[DD-r2SCAN + one-dimensional multiphonon theory with HSE06 coupling] baddeleyite (ZrO2), point defect N_i, net magnetization 1 μB (q = 0), 0 μB (q = -1), metastable geometry for q = 0 (remark: one charge is never the lowest (negative U); the host also self-traps holes; from an extrapolated curve; other routes probably dominate; depends on where the coupling is taken; such values missed their lab check badly, and real capture can be far faster): direct non-radiative multiphonon capture cross-section for holes at 300 K, defect initially in charge state -1 = 6e-18 cm²
[r2SCAN + one-dimensional multiphonon theory with HSE06 coupling] 4H-SiC (space group P63mc), Al on Si's site next to interstitial F, on the hexagonal site of Si, net spin 1 μB at charge -1 and 0 μB at charge -2 (remark: one charge is never the lowest (negative U); the pair isn't bound at some charges; the carrier changes its orbital on the way; such values missed their lab check badly, and real capture can be far faster): direct multiphonon electron capture cross-section at 300 K, charge state -1 = 2.8e-19 cm²
[HSE06 + one-dimensional multiphonon theory] β-Ga2O3 (space group C2/m, No. 12), point defect P_O, 3-coordinate O site, mean O–Ga bond length 1.91 Å, spin-only moments 0 μB (charge +1) and 1 μB (charge 0), charge +1 in a higher-lying local minimum (remark: a lower electronic state was found; one charge is never the lowest (negative U); one vibration describes it poorly; from an extrapolated curve; other routes probably dominate; such values missed their lab check badly, and real capture can be far faster): direct multiphonon electron capture cross-section at 300 K, charge state +1 = 1e-20 cm², direct multiphonon electron capture cross-section at 150 K, charge state +1 = 3.2e-24 cm², direct multiphonon electron capture cross-section at 450 K, charge state +1 = 2.8e-19 cm², electron capture coefficient Cn at 300 K by direct multiphonon capture, initial charge state +1 = 2.2e-13 cm³/s, thermal activation energy of σn near 300 K, electron capture at q = +1 = 0.25 eV
[HISS + one-dimensional multiphonon theory with HSE06 coupling] ordered Hf0.5Zr0.5O2 (space group Pc, No. 7), point defect Au_Hf, spin magnetic moments of 0 and 1 μB in charge states -1 and -2, respectively (remark: the host also self-traps holes; other routes probably dominate; depends on where the coupling is taken; such values missed their lab check badly, and real capture can be far faster): direct non-radiative multiphonon capture cross-section for holes at 300 K, defect initially in charge state -2 = 1.7e-22 cm²